Simulation summary

| Crystal | Case | Theory | Remark | Result |
|---|---|---|---|---|
| breakdown of CHC already adsorbed on Ni/Si-terminated NiSi(111) into CH* and adsorbed C | - | harmonic transition-state theory on optB88-vdW//rev-vdW-DF2 | the same calculation in rev-vdW-DF2 missed its lab check on barriers; the saddle has no imaginary mode on a rigid slab; the surface itself rearranges; the barrier may be too low, as DFT didn't follow the whole path | log10 of the forward rate constant in s⁻¹ at 200 °C -3.2; log10 of the forward rate constant in s⁻¹ at 300 °C -0.4; log10 of the forward rate constant in s⁻¹ at 400 °C 1.7 |
| the reaction Ir(C2H5)F5* → IrF5* + C2H5* on Al/Ir-terminated IrAl(110) | - | harmonic transition-state theory on r2SCAN+rVV10//rev-vdW-DF2 | the same calculation in rev-vdW-DF2 missed its lab check on barriers; only an estimate, as no saddle converged | log10 of the forward rate constant in s⁻¹ at 200 °C 5.6; log10 of the forward rate constant in s⁻¹ at 300 °C 7.1; log10 of the forward rate constant in s⁻¹ at 400 °C 8.1; base-10 logarithm of the per-site reverse rate constant in s⁻¹ at 300 °C and unit coverages -1.3 |
| CHC(C)C* dissociation into CCC* and CH* on Ru(10-15) | - | harmonic transition-state theory on RPBE//rev-vdW-DF2 | - | log10 of the forward rate constant in s⁻¹ at 200 °C 7.2; log10 of the forward rate constant in s⁻¹ at 300 °C 8.3; log10 of the forward rate constant in s⁻¹ at 400 °C 9.0; base-10 logarithm of the per-site reverse rate constant in s⁻¹ at 300 °C and unit coverages 0.6 |
| Al(N(CH3)3)* → Al* + N(CH3)3* on Al-terminated Al3Ta(110) | - | harmonic transition-state theory on optB88-vdW//rev-vdW-DF2 | the same calculation in rev-vdW-DF2 missed its lab check on barriers | log10 of the forward rate constant in s⁻¹ at 200 °C 11.2; log10 of the forward rate constant in s⁻¹ at 300 °C 11.5; log10 of the forward rate constant in s⁻¹ at 400 °C 11.7; base-10 logarithm of the per-site reverse rate constant in s⁻¹ at 300 °C and unit coverages 7.9 |
| HfNCl* → HfN* + Cl* on the Hf/N-terminated HfN(100) surface | - | harmonic transition-state theory on r2SCAN+rVV10//rev-vdW-DF2 | the same calculation in rev-vdW-DF2 missed its lab check on barriers; the program warned about an electronic state | log10 of the forward rate constant in s⁻¹ at 200 °C 4.7; log10 of the forward rate constant in s⁻¹ at 300 °C 6.0; log10 of the forward rate constant in s⁻¹ at 400 °C 7.0; base-10 logarithm of the per-site reverse rate constant in s⁻¹ at 300 °C and unit coverages 9.4 |
| the reaction H2* + Br* → HBr* + H* on Si-terminated tetragonal MoSi2(112) | - | harmonic transition-state theory on RPBE//rev-vdW-DF2 | - | log10 of the forward rate constant in site⁻¹ s⁻¹ at 200 °C and unit coverages -1.9; log10 of the forward rate constant in site⁻¹ s⁻¹ at 300 °C and unit coverages 0.0; log10 of the forward rate constant in site⁻¹ s⁻¹ at 400 °C and unit coverages 1.4; base-10 logarithm of the per-site reverse rate constant in s⁻¹ at 300 °C and unit coverages 9.8 |
| N2H4* dissociation to 2 NH2* on the Rh(111) surface covered with 3.0 CH2CHCH2 per nm² | slab cell with a surface area of 1.01 nm² | harmonic transition-state theory on rev-vdW-DF2 | this method missed its lab check on clean surfaces' barriers | log10 of the forward rate constant in s⁻¹ at 200 °C 9.6; log10 of the forward rate constant in s⁻¹ at 300 °C 10.0; log10 of the forward rate constant in s⁻¹ at 400 °C 10.4; base-10 logarithm of the per-site reverse rate constant in s⁻¹ at 300 °C and unit coverages -2.3 |
| SiHF* → SiF* + H* on Mo(111) | - | harmonic transition-state theory on rev-vdW-DF2 | this method missed its lab check on barriers | log10 of the forward rate constant in s⁻¹ at 200 °C 11.9; log10 of the forward rate constant in s⁻¹ at 300 °C 12.1; log10 of the forward rate constant in s⁻¹ at 400 °C 12.3; base-10 logarithm of the per-site reverse rate constant in s⁻¹ at 300 °C and unit coverages 8.4 |
| reaction Al(CH3CH(CH2)CH3)(Cp)* → Al(Cp)* + CH3CH(CH2)CH3* on Al-terminated γ-TiAl(110) | - | harmonic transition-state theory on rev-vdW-DF2 | this method missed its lab check on barriers; no saddle, as the path falls straight to the products | log10 of the forward rate constant in s⁻¹ at 200 °C 12.0; log10 of the forward rate constant in s⁻¹ at 300 °C 12.1; log10 of the forward rate constant in s⁻¹ at 400 °C 12.1; base-10 logarithm of the per-site reverse rate constant in s⁻¹ at 300 °C and unit coverages 11.4 |
| surface reaction Ni(cyclo[C(CHCH3)CHCHCHCH])_ads → Ni_ads + cyclo[C(CHCH3)CHCHCHCH]_ads on Ni(111) | - | harmonic transition-state theory on rev-vdW-DF2 | this method missed its lab check on barriers | log10 of the forward rate constant in s⁻¹ at 200 °C 8.7; log10 of the forward rate constant in s⁻¹ at 300 °C 9.3; log10 of the forward rate constant in s⁻¹ at 400 °C 9.8; base-10 logarithm of the per-site reverse rate constant in s⁻¹ at 300 °C and unit coverages 9.9 |
| the reaction Sc(CH3)Br2* → ScBr2* + CH3* on Al/Sc-terminated Al3Sc(111) | - | harmonic transition-state theory on r2SCAN+rVV10//rev-vdW-DF2 | the same calculation in rev-vdW-DF2 missed its lab check on barriers | log10 of the forward rate constant in s⁻¹ at 200 °C 6.4; log10 of the forward rate constant in s⁻¹ at 300 °C 7.5; log10 of the forward rate constant in s⁻¹ at 400 °C 8.3; base-10 logarithm of the per-site reverse rate constant in s⁻¹ at 300 °C and unit coverages 8.8 |
| I atom transfer from adsorbed SiF3I to the Si-terminated Mo3Si(110) surface, leaving SiF3* | - | harmonic transition-state theory on rev-vdW-DF2 | this method missed its lab check on barriers | log10 of the forward rate constant in s⁻¹ at 200 °C 10.6; log10 of the forward rate constant in s⁻¹ at 300 °C 10.9; log10 of the forward rate constant in s⁻¹ at 400 °C 11.1; base-10 logarithm of the per-site reverse rate constant in s⁻¹ at 300 °C and unit coverages 1.0; log10 γ at 300 °C, γ = reaction probability per gas-surface collision -1.3 |
| CH2C(O)CHCHCHCH* → CHCHCHCHC(CH)O* + H* on Ir(211) | - | harmonic transition-state theory on optB88-vdW//rev-vdW-DF2 | the same calculation in rev-vdW-DF2 missed its lab check on barriers | log10 of the forward rate constant in s⁻¹ at 200 °C 6.5; log10 of the forward rate constant in s⁻¹ at 300 °C 7.7; log10 of the forward rate constant in s⁻¹ at 400 °C 8.6; base-10 logarithm of the per-site reverse rate constant in s⁻¹ at 300 °C and unit coverages 5.2 |
| SiFI2* dissociation to SiI2* + F* on Ni-terminated δ-Ni2Si(100) (cell axes ordered b < a < c) | - | harmonic transition-state theory on RPBE//rev-vdW-DF2 | - | log10 of the forward rate constant in s⁻¹ at 200 °C -2.9; log10 of the forward rate constant in s⁻¹ at 300 °C -0.1; log10 of the forward rate constant in s⁻¹ at 400 °C 1.9 |
| reaction Al(dmap)I* → Al(dmap)* + I* on Al/Ni-terminated NiAl(110) | dmap: 1-dimethylamino-2-propoxide | harmonic transition-state theory on r2SCAN+rVV10//rev-vdW-DF2 | the same calculation in rev-vdW-DF2 missed its lab check on barriers | log10 of the forward rate constant in s⁻¹ at 200 °C 9.1; log10 of the forward rate constant in s⁻¹ at 300 °C 9.8; log10 of the forward rate constant in s⁻¹ at 400 °C 10.2; base-10 logarithm of the per-site reverse rate constant in s⁻¹ at 300 °C and unit coverages 10.2 |
| Cl atom transfer from adsorbed SiH2Cl2 to the Si-terminated Mo5Si3(110) surface, leaving SiH2Cl* | - | harmonic transition-state theory on optB88-vdW//rev-vdW-DF2 | the same calculation in rev-vdW-DF2 missed its lab check on barriers; it probably has a faster way to split | log10 of the forward rate constant in s⁻¹ at 200 °C 1.1; log10 of the forward rate constant in s⁻¹ at 300 °C 3.1; log10 of the forward rate constant in s⁻¹ at 400 °C 4.6; base-10 logarithm of the per-site reverse rate constant in s⁻¹ at 300 °C and unit coverages -5.0; log10 γ at 300 °C, γ = reaction probability per gas-surface collision -2.5 |
| H atom transfer from adsorbed NbH3 to the Si-terminated NbSi2(10-12) surface, leaving NbH2* | - | harmonic transition-state theory on r2SCAN+rVV10//rev-vdW-DF2 | the same calculation in rev-vdW-DF2 missed its lab check on barriers; the surface itself rearranges; no saddle, and the path may rise further | log10 of the forward rate constant in s⁻¹ at 200 °C 12.0; log10 of the forward rate constant in s⁻¹ at 300 °C 12.2; log10 of the forward rate constant in s⁻¹ at 400 °C 12.3; base-10 logarithm of the per-site reverse rate constant in s⁻¹ at 300 °C and unit coverages 8.7 |
| CHC(O)CH2O* → CHC(O)CHO* + H* on Cu(111) | - | harmonic transition-state theory on RPBE//rev-vdW-DF2 | - | log10 of the forward rate constant in s⁻¹ at 200 °C 3.3; log10 of the forward rate constant in s⁻¹ at 300 °C 5.1; log10 of the forward rate constant in s⁻¹ at 400 °C 6.4; base-10 logarithm of the per-site reverse rate constant in s⁻¹ at 300 °C and unit coverages 0.3 |
| reaction CH3CH2OH* + Br* → CH3CH2O* + HBr* on the W(110) surface | - | harmonic transition-state theory on RPBE//rev-vdW-DF2 | - | log10 of the forward rate constant in site⁻¹ s⁻¹ at 200 °C and unit coverages -0.8; log10 of the forward rate constant in site⁻¹ s⁻¹ at 300 °C and unit coverages 1.7; log10 of the forward rate constant in site⁻¹ s⁻¹ at 400 °C and unit coverages 3.4; base-10 logarithm of the per-site reverse rate constant in s⁻¹ at 300 °C and unit coverages 9.9 |
| surface dissociation step C2H4* + * → CH2CH* + H* on Co/Si-terminated CoSi2(110) | - | harmonic transition-state theory on optB88-vdW//rev-vdW-DF2 | the same calculation in rev-vdW-DF2 missed its lab check on barriers | log10 of the forward rate constant in s⁻¹ at 200 °C 0.1; log10 of the forward rate constant in s⁻¹ at 300 °C 2.3; log10 of the forward rate constant in s⁻¹ at 400 °C 3.9; base-10 logarithm of the per-site reverse rate constant in s⁻¹ at 300 °C and unit coverages 5.1; log10 γ at 300 °C, γ = reaction probability per gas-surface collision -2.2 |
| the reaction SiClOC(CH3)(CHC(CH3)(O))* → SiOC(CH3)(CHC(CH3)(O))* + Cl* on Co/Si-terminated CoSi(100) | - | harmonic transition-state theory on r2SCAN+rVV10//rev-vdW-DF2 | the same calculation in rev-vdW-DF2 missed its lab check on barriers; a lower path, on which other bonds change too, may exist; the slab's lower magnetic state isn't used | log10 of the forward rate constant in s⁻¹ at 200 °C 6.0; log10 of the forward rate constant in s⁻¹ at 300 °C 7.2; log10 of the forward rate constant in s⁻¹ at 400 °C 8.1; base-10 logarithm of the per-site reverse rate constant in s⁻¹ at 300 °C and unit coverages 9.3 |
| reaction Ti(CH3CH(CH3)O)2* → Ti(CH3CH(CH3)O)(CH3C(CH3)O)* + H* on Al-terminated Al3Ti(110) | - | harmonic transition-state theory on optB88-vdW//rev-vdW-DF2 | the same calculation in rev-vdW-DF2 missed its lab check on barriers; the barrier may be too low, as DFT didn't follow the whole path | log10 of the forward rate constant in s⁻¹ at 200 °C 3.5; log10 of the forward rate constant in s⁻¹ at 300 °C 5.0; log10 of the forward rate constant in s⁻¹ at 400 °C 6.1 |
| splitting of chemisorbed CH2CH into adsorbed C2H2 and a hydrogen adatom on Al-terminated θ-CuAl2(001) | - | harmonic transition-state theory on optB88-vdW//rev-vdW-DF2 | the same calculation in rev-vdW-DF2 missed its lab check on barriers | log10 of the forward rate constant in s⁻¹ at 200 °C 2.2; log10 of the forward rate constant in s⁻¹ at 300 °C 4.2; log10 of the forward rate constant in s⁻¹ at 400 °C 5.6; base-10 logarithm of the per-site reverse rate constant in s⁻¹ at 300 °C and unit coverages 9.6 |
| SiHF* → SiF* + H* on the Si-terminated tetragonal WSi2(112) surface | - | harmonic transition-state theory on r2SCAN+rVV10//rev-vdW-DF2 | the same calculation in rev-vdW-DF2 missed its lab check on barriers; the surface itself rearranges; the barrier may be too low, as DFT didn't follow the whole path | log10 of the forward rate constant in s⁻¹ at 200 °C 5.5; log10 of the forward rate constant in s⁻¹ at 300 °C 6.7; log10 of the forward rate constant in s⁻¹ at 400 °C 7.6; base-10 logarithm of the per-site reverse rate constant in s⁻¹ at 300 °C and unit coverages 5.0 |
| the reaction Rh(CH3C(O)CC(CH3)O)* → Rh* + CH3C(O)CC(CH3)O* on Al/Rh-terminated RhAl(110) | - | harmonic transition-state theory on optB88-vdW//rev-vdW-DF2 | the same calculation in rev-vdW-DF2 missed its lab check on barriers | log10 of the forward rate constant in s⁻¹ at 200 °C 11.6; log10 of the forward rate constant in s⁻¹ at 300 °C 11.9; log10 of the forward rate constant in s⁻¹ at 400 °C 12.1; base-10 logarithm of the per-site reverse rate constant in s⁻¹ at 300 °C and unit coverages 11.9 |
| CH3NCH2_ad → CH3NCH_ad + H_ad on TiSi2(021) (C49 phase, Si termination, axes b > c > a) | - | harmonic transition-state theory on rev-vdW-DF2 | this method missed its lab check on barriers | log10 of the forward rate constant in s⁻¹ at 200 °C 8.3; log10 of the forward rate constant in s⁻¹ at 300 °C 9.2; log10 of the forward rate constant in s⁻¹ at 400 °C 9.7; base-10 logarithm of the per-site reverse rate constant in s⁻¹ at 300 °C and unit coverages 6.5; log10 γ at 300 °C, γ = reaction probability per gas-surface collision 0.0 |
| reaction CH3C(CH2)CH2* → tmm* + H* on Al-terminated RuAl(100) | tmm: trimethylenemethane | harmonic transition-state theory on optB88-vdW//rev-vdW-DF2 | the same calculation in rev-vdW-DF2 missed its lab check on barriers | log10 of the forward rate constant in s⁻¹ at 200 °C 3.5; log10 of the forward rate constant in s⁻¹ at 300 °C 5.1; log10 of the forward rate constant in s⁻¹ at 400 °C 6.2; base-10 logarithm of the per-site reverse rate constant in s⁻¹ at 300 °C and unit coverages 3.4 |
| the reaction CH3CHCHC* → CH2CHCHC* + H* on Si-terminated ZrSi2(021) (axes c < a < b) | - | harmonic transition-state theory on RPBE//rev-vdW-DF2 | - | log10 of the forward rate constant in s⁻¹ at 200 °C 0.3; log10 of the forward rate constant in s⁻¹ at 300 °C 2.6; log10 of the forward rate constant in s⁻¹ at 400 °C 4.2; base-10 logarithm of the per-site reverse rate constant in s⁻¹ at 300 °C and unit coverages 0.2 |
| cyclo[CH(SiH2)CHCHCHCH]* dissociation to cyclo[CH(SiH)CHCHCHCH]* + H* over the Sc/Si-terminated (010) surface of ScSi (indexed with c < a < b) | - | harmonic transition-state theory on RPBE//rev-vdW-DF2 | the program warned about an electronic state | log10 of the forward rate constant in s⁻¹ at 200 °C 5.9; log10 of the forward rate constant in s⁻¹ at 300 °C 7.2; log10 of the forward rate constant in s⁻¹ at 400 °C 8.1; base-10 logarithm of the per-site reverse rate constant in s⁻¹ at 300 °C and unit coverages 7.5 |